Compound	Symmetry	System	Method	Result
Li2CaZnSb2	P-4m2	-	GGA-PBEsol	electron effective mass m* 0.11 m_e
InAl2N3	P-3m1	+3% uniaxial strain along [1-100]	GGA-PBEsol	strain energy E_s 9.180 meV/atom; σ_uniaxial (tensile > 0) 9.752 GPa
Hf6NiGe2	P-62m	-	r2SCAN+SOC	calculated bandgap energy 0.0 eV
Cs2SrCdBi2	P-4m2	using the Cs2SrMgBi2 cell parameters	SevenNet-l3i5 (machine-learned potential)	softest optical mode frequency at q = 0 (negative if unstable) 29.20 1/cm